DFT results

According to r2SCAN meta-GGA, the interface between crystalline ScZrC2 and ZrO2, interfacial oxygen 4.5 nm⁻² (remark: a learned potential made the glass) has a separated-electrode WF of 4.787 eV. At the r²SCAN+rVV10 level, Cmcm V2B3(010) on P42/mnm MgF2(100) shows a shortest interfacial contact distance of 2.04 Å and an interface dipole potential step ΔV of -0.05 eV. At the HSE06 + SOC level, ZnSe1−xTex (x = 0.125)/HgxMg1−xS (x = 0.25) grown on ZnSe(110) shows a conduction-band edge of Hg0.25Mg0.75S above that of ZnSe0.875Te0.125 of -0.376 eV, a valence-band edge of ZnSe0.875Te0.125 above that of Hg0.25Mg0.75S of 1.186 eV, a theoretical energy gap of ZnSe0.875Te0.125 of 2.083 eV and a theoretical energy gap of Hg0.25Mg0.75S of 2.893 eV. According to r²SCAN+rVV10, CsCl-type PrHg (100) covered by tetragonal NbPd3 (001) has an interfacial work of separation of 3.50 J m-2, a shortest interfacial contact distance of 2.97 Å and a Φ(NbPd3) − Φ(PrHg) of 1.14 eV.